Crystal & Space group & System & Functional & Result & observed \\
\hline
Rb2CaF4 & I4/mmm & - & r²SCAN & density 3.48 g/cm³; energy above competing phases 6 meV/atom; cohesive energy 4.49 eV/atom & - \\
Hf3ScN2 & P-3m1, trigonal & - & revTPSS & density 10.90 g/cm³; states at Fermi level 0.81 per eV per atom & - \\
zinc-blende gallium nitride & - & - & r²SCAN & density 6.09 g/cm³; energy above competing phases 7 meV/atom; cohesive energy 4.43 eV/atom & density 6.095 g/cm³ (zincblende); GaN (P63mc): cohesive energy 901 kJ/mol (heats of formation) \\
ZrOsGe & P-62m & - & r²SCAN & density 11.79 g/cm³; energy above competing phases 21 meV/atom; cohesive energy 6.58 eV/atom; states at Fermi level 0.44 per eV per atom & - \\
Al5Co2Ti2Zr2 & P2/m, monoclinic & - & r²SCAN & density 4.85 g/cm³; energy above competing phases 165 meV/atom; cohesive energy 4.78 eV/atom; states at Fermi level 0.40 per eV per atom & - \\
In2Ge2O7 & Fd-3m & - & r2SCAN+rVV10 & density 7.03 g/cm³; energy above competing phases -14 meV/atom; cohesive energy 4.92 eV/atom & - \\
Ti2CeO6 & C2/m, monoclinic & - & r²SCAN & density 4.92 g/cm³; energy above competing phases 5 meV/atom; cohesive energy 6.83 eV/atom & - \\
Ir3Mg3Si8 & F-43m, cubic & - & r²SCAN & density 6.39 g/cm³; energy above competing phases 3 meV/atom; cohesive energy 5.04 eV/atom; states at Fermi level 0.41 per eV per atom & - \\
Cu2Sc5 & I4/mmm, tetragonal & - & r²SCAN & density 4.05 g/cm³; energy above competing phases 66 meV/atom; cohesive energy 4.10 eV/atom; states at Fermi level 0.81 per eV per atom & - \\
Ga7PdAg8O16 & C2/m, monoclinic & - & r²SCAN & density 7.32 g/cm³; energy above competing phases 14 meV/atom; cohesive energy 4.17 eV/atom & - \\
Mg3Pt3Zn2 & P63/mcm & - & r²SCAN & density 10.00 g/cm³; energy above competing phases 78 meV/atom; cohesive energy 3.80 eV/atom; states at Fermi level 0.31 per eV per atom & - \\
Pd5SrSe & P4/mmm, tetragonal & - & r²SCAN & density 9.20 g/cm³; energy above competing phases 334 meV/atom; cohesive energy 3.89 eV/atom; states at Fermi level 0.35 per eV per atom & - \\
Ga4Co2Mn & Immm, orthorhombic & - & r²SCAN & density 7.78 g/cm³; energy above competing phases 115 meV/atom; cohesive energy 3.54 eV/atom; states at Fermi level 0.19 per eV per atom & - \\
potassium yttrium pyrophosphate (KYP2O7) & C2/c, monoclinic & - & r²SCAN & density 3.11 g/cm³; cohesive energy 5.78 eV/atom & - \\
FeVH & Pmma, orthorhombic & - & r²SCAN & density 6.66 g/cm³; energy above competing phases 142 meV/atom; cohesive energy 3.96 eV/atom; states at Fermi level 0.46 per eV per atom & - \\
Hf3Zn3O & Fd-3m & - & r²SCAN & density 11.63 g/cm³; energy above competing phases 68 meV/atom; cohesive energy 4.73 eV/atom; states at Fermi level 0.61 per eV per atom & - \\
Nb8O12F & P-1, triclinic & non-spin-polarized & r²SCAN & density 6.74 g/cm³; cohesive energy 6.61 eV/atom; states at Fermi level 0.179 per eV per atom & - \\
Cd2Cs2O3 & P21/c, monoclinic & - & r²SCAN & density 6.17 g/cm³; energy above competing phases 16 meV/atom; cohesive energy 2.94 eV/atom & - \\
FeZn8Mg23Te32 & P-42m, tetragonal & - & r2SCAN+rVV10 & density 4.25 g/cm³; energy above competing phases 23 meV/atom; cohesive energy 3.05 eV/atom & - \\
WFe2O6 & P42/mnm, tetragonal & - & r2SCAN+U+rVV10 & density 6.79 g/cm³; energy above competing phases 5 meV/atom & - \\
Mn6N5 & C2/m, monoclinic & - & r²SCAN & density 6.16 g/cm³; energy above competing phases 8 meV/atom; cohesive energy 4.52 eV/atom; states at Fermi level 0.23 per eV per atom & - \\
C4O2N10 & P212121, orthorhombic & - & r2SCAN+rVV10 & density 1.92 g/cm³; energy above competing phases 818 meV/atom; cohesive energy 4.75 eV/atom & - \\
Sn8Cd7TaSb8As8 & P1, triclinic & - & r2SCAN+rVV10 & density 5.84 g/cm³; energy above competing phases 111 meV/atom; cohesive energy 2.92 eV/atom; states at Fermi level 0.16 per eV per atom & - \\
InCu2Pd8 & C2/m, monoclinic & - & r²SCAN & density 11.20 g/cm³; energy above competing phases 12 meV/atom; cohesive energy 4.13 eV/atom; states at Fermi level 0.68 per eV per atom & - \\